Within r2SCAN+DMFT on the frontier bands at 600 K, paramagnetic, perovskite SmVO$_{3}$ (bands: r2scan, kelvin: 600) (remark: 4f levels left out; 4f moments left out) is found to have a PM-phase bandgap E$_{g}$ with the frontier bands treated in DMFT of 1.8 eV and a single-axis long-lived local moment of the paramagnetic phase with the frontier bands treated in DMFT of 2 μB.
La$_{3}$CSb (P6$_{3}$/mmc) was studied in r²SCAN, where its crystallographic density D$_{x}$ equals 6.63 g/cm^3, its energy relative to competing phases equals -3 meV per atom, its atomization energy per atom equals 5.16 eV atom⁻¹ and its DOS at the Fermi level equals 0.72 per eV per atom.
Within a model fitted to full electron-phonon transport (PBEsol, on bands fitted to HSE06's, with spin-orbit coupling), CdSiAsP (I2$_{1}$2$_{1}$2$_{1}$) is found to have a maximum p-type power factor (direction-averaged, from a model fitted to full matrix elements) of 12 μW/(cm K²).
TmRh6Si4 (P-6m2) was studied in r²SCAN (remark: 4f moments left out), where its total magnetic moment per atom equals 0.00 μB/atom.
Within AMSET without the carriers' screening of phonons (r2SCAN's bands fitted to HSE06's, with spin-orbit coupling), ordered Cd$_{0.25}$Zn$_{0.75}$S (I$\bar{4}$2m) (temperature: 900, bands: hse06, carriers: holes, doping: 19) is found to have a thermoelectric power from AMSET for 10¹⁹ holes/cm³ at 900 K of 538 μV K⁻¹, a peak thermoelectric power factor (PF) for holes calculated with AMSET at 900 K of 20.9 μW/(cm K²), an AMSET best-axis power factor S²σ at optimal hole doping at 900 K of 20.9 μW/(cm K²), a p-type power factor anisotropy at 900 K (AMSET, best-axis peak over worst-axis value at the same doping) of 1.0 and a dimensionless figure of merit at 900 K, optimized over hole concentration, for an assumed phonon thermal conductivity of 0.97.
Within r²SCAN, Pt$_{2}$NiGe (Fmmm) is found to have a crystallographic density D$_{x}$ of 15.61 g/cm^3, an energy relative to competing phases of 16 meV per atom, an atomization energy per atom of 5.27 eV atom⁻¹ and a DOS at the Fermi level of 0.25 per eV per atom.
ScMn$_{2}$Pd$_{9}$ (P4/mmm) was studied in r²SCAN, where its bulk modulus K equals 161 GPa.
The (10-10) surface of Zr2CS MAX phase (P63/mmc) was studied in r²SCAN, where its surface energy equals 1.83 J m⁻².